Calculated properties

formula	symmetry	method	result	lab value
hexagonal Al1 Au1 Y1	#187	DFT-r2SCAN	E_f -0.85 eV atom⁻¹	-
cubic Be1 Cl2	#217	r2SCAN0	theoretical lowest direct bandgap 9.21 eV; crystal density 1.71 g cm⁻³; energy above the lowest-energy combination of other phases 18 meV per atom	Be1 Cl2 (orthorhombic, Ibam): density 1.9 g/cm³